crystal & space group & case & theory & remark & result & observed \\
\hline
potassium tetrafluoronickelate(II) (K2NiF4) & I4/mmm & Cu substituting for Ni (Cu_Ni), 1 out of 4 & GGA-PBE & - & net spin moment of the cell 1.001 μB; largest spin moment on one atom 1.590 μB & - \\
Si2CGe & Cm & As substituting for Ge (site 3 of 4), 1 in 8 & GGA-PBE & - & substitution energy 0.34 eV & - \\
MoSi2-type Au2Al & - & (001) surface plane, film thickness 13.1 Å & GGA-PBEsol & - & density of states within about 0.2 eV of the Fermi level 0.273 states/eV per atom & - \\
Ru2P & Fm-3m & (111) surface, 15.8 Å film & DFT-LDA & - & work function 4.97 eV & - \\
HfZrS2Se2 & P2/m & two-dimensional crystal, 1L nanosheet & PBE0@PBE & - & electron affinity 4.51 eV & - \\
Mo2SeTe3 & P3m1 & As substituting for Se (As_Se), 1 out of 4 & DFT-LDA & - & calculated gap between filled and empty levels 0.000 eV & - \\
CsRbMnF6 & F-43m & Sb substituting for Mn (Sb_Mn), 1 out of 4 & PBE+U & - & net spin moment of the cell 10 μB; largest spin moment on one atom 3.276 μB & - \\
BiSb5Te9 & Cm & - & r²SCAN+rVV10 & - & calculated smallest direct gap 0.329 eV & - \\
Ge5Si2 & P-1 & neutral Ge-on-Si antisite (next to 4 Ge), 28-atom cell & mBJ & - & calculated widest gap near the Fermi level 1.093 eV; calculated gap between filled and empty levels 1.093 eV & - \\
Al2AsSb & R3m & (11-20) surface plane, film thickness 10.5 Å & optB88-vdW & - & electron affinity 4.60 eV & - \\
Rb2ZnNiCl6 & P-3 & - & r2SCAN meta-GGA & - & largest spin moment on one atom 1.577 μB & - \\
Mg3STe2 & P3m1 & (11-20) surface, 4.4 Å film & PBE+D4 & doubtful: it includes the strain energy of another functional's geometry & surface energy 0.41 J/m² & - \\
cubic La2O3 & Ia-3 & Y substituting for La (site 2 of 2), 1 in 16 & r2SCAN meta-GGA & - & calculated widest gap near the Fermi level 3.798 eV; calculated gap between filled and empty levels 3.798 eV & La2O3 (C-form, Ia-3): optical gap = 5.6 eV (film, onset of strong absorption, UV absorption edge) \\
magnesium metasilicate (MgSiO3) & C2/m & (100) surface plane, film thickness 20.7 Å & WC & - & ionization potential 6.54 eV & - \\
SrCaHfZrO6 & I-4 & - & GGA-PBE & - & hole mass (harmonic mean over directions) 1.070 m_e & - \\
Nb2VCN2 & Amm2 & - & r2SCAN meta-GGA & - & volume 10.3 Å³ per atom & - \\
niobium phosphide (NbP) & I41md & (110) surface plane, film thickness 7.1 Å & PET-MAD-S 1.6 (machine-learned potential) & - & surface energy 2.21 J/m² & - \\
Ni2GeSi & Pmc21 & - & GGA-PBEsol & - & lattice constant a 3.422 Å; lattice constant b 5.628 Å; lattice constant c 5.175 Å; density 7.267 g/cm³; mean distance to the nearest neighbour 2.290 Å; shortest distance between two atoms 2.266 Å & - \\
MoPH & P-6m2 & (11-20) surface plane, film thickness 4.5 Å & GGA-PBE & - & work function 4.44 eV & - \\
WMoSi4 & P21/m & neutral W vacancy (V_W), 24-atom supercell, elemental reference states & MACE-MPA-0 (machine-learned potential) & - & formation energy 2.91 eV & - \\
LiF & Fm-3m & (001) surface, 4.0 Å film & PBE+D3(BJ) & - & ionization potential 7.65 eV & LiF (Fm-3m): ionisation energy = 12 eV (approximate value, top of F 2p valence band) \\
europium telluride (EuTe) & Fm-3m & - & GGA-PBEsol & - & net magnetic moment 3.48 μB per atom & - \\
HfSnS2Se2 & P2/m & two-dimensional crystal, 1L nanosheet & GGA-PBE & - & work function 6.00 eV & - \\
In4GaTe5 & C2/m & (100) surface plane, film thickness 18.6 Å & GGA-PBEsol & - & work function 4.36 eV & - \\
SnGeN2 & Ima2 & (010) surface plane, film thickness 11.5 Å & r2SCAN meta-GGA & - & calculated smallest direct gap 1.267 eV & - \\
Co3Mn & Pm-3m & (111) surface plane, film thickness 7.9 Å & GGA-PBE & doubtful & work function 4.88 eV & - \\
gallium(III) selenide (Ga2Se3) & P6122 & (0001) surface plane, film thickness 12.8 Å & GGA-PBEsol & - & ionization potential 5.81 eV & - \\
In4Ga3As7 & P1 & neutral As vacancy (V_As) (next to 2 Ga and 2 In), 28-atom supercell, elemental reference states & GGA-PBEsol & - & formation energy 2.58 eV & - \\
PbSiAsSb & R3m & two-dimensional crystal, 1L nanosheet & MS2 & - & calculated band gap 0.76 eV & - \\
SnSi4C5 & Cm & neutral C vacancy (site 3 of 5), 30-atom cell, from the pure elements & SevenNet-l3i5+D3(BJ) (machine-learned potential) & - & formation energy 3.13 eV & - \\
copper gallium diselenide (CuGaSe2) & P-4m2 & - & PET-MAD-S 1.6 (machine-learned potential) & - & elastic constant C44 39.94 GPa; Poisson's ratio (Hill average) 0.308; longitudinal speed of sound in a polycrystal 4.316 km/s; transverse speed of sound in a polycrystal 2.273 km/s; elastic Debye temperature 270.6 K & CuGaSe2 (chalcopyrite, I-42d): Debye temperature = 275 K \\
YZrCl2 & - & neutral Cl vacancy (next to 3 Y) in a sheet, 36-atom cell, from the pure elements & GGA-PBE & - & formation energy 3.22 eV & - \\